Ca4AlGa3O10 in C2 by HSE06 (remark: doubtful: it includes the strain energy of another functional's geometry) -> ΔH_mix relative to Ca2Ga2O5 (Ima2) and Ca2Al2O5 (Ima2) -3.855 meV per atom